Computed values

crystal	symmetry	case	method	remark	result
Ca$_2$Pd$_3$Sb$_2$	C2/m	-	PET-MAD-S 1.6 (machine-learned potential)	without LO-TO splitting	ω$_{max}$(Γ) 222 cm⁻¹
CaCr$_2$Se$_4$	P2/m	Br$_{\mathrm{Se}}$ defect (4-fold site), 1 in 16	r²SCAN	-	net magnetic moment of the simulation cell (spin only) 25 μB; maximum local spin moment 3.443 μB
Mg3Y3CuGe2	P-62m	-	PET-MAD-S 1.6 (machine-learned potential)	-	ΔH$_f$ -0.66 eV/atom
PdNi$_2$Si$_2$	P4/mbm	V$_{\mathrm{Si}}^{×}$ defect, 30-atom cell	HISS	-	density of states N(E) averaged over approximately E$_F$ ± 0.4 eV 0.198 states/eV per atom
YNiAl$_4$Ge$_2$	R$\bar{3}$m	(11$\bar{2}$0) surface, 6.1 Å film	HSE06	-	density of states N(E) averaged over approximately E$_F$ ± 0.2 eV 0.293 states/eV per atom
Y5Bi4S	I4/m	(110) surface, 20.4 Å film	HSEsol	-	calculated band gap 0.00 eV
CoPt$_2$	I4/mmm	(100) surface, 5.4 Å film	HISS	doubtful: it includes the strain energy of another functional's geometry	surface energy per unit area 2.12 J/m²
SnPt$_2$SSe$_5$	Cm	-	r2SCAN+SOC	doubtful: it includes the strain energy of another functional's geometry	ΔH$_f$ -0.45 eV/atom
Cs2InCrI3Cl3	Fmm2	-	HSE06	-	calculated band gap 1.43 eV
In4GaP5	I-4	-	PBEsol	-	polycrystalline transverse sound velocity 2.752 km/s; Debye temperature derived from elastic moduli 315.6 K
ordered W$_{0.5}$Mo$_{0.5}$Ru$_2$Ir	Amm2	-	r2SCAN-L	-	density of states N(E) averaged over approximately E$_F$ ± 0.4 eV 0.713 states/eV per atom
Mg$_3$Cd$_3$Se$_4$Te$_2$	P1	V$_{\mathrm{Te}}^{×}$ defect (next to 2 Cd and 2 Mg), 24-atom cell	r²SCAN	-	mean outward displacement of first-shell atoms from the defect site -0.025 Å; largest host-atom relaxation distance 1.135 Å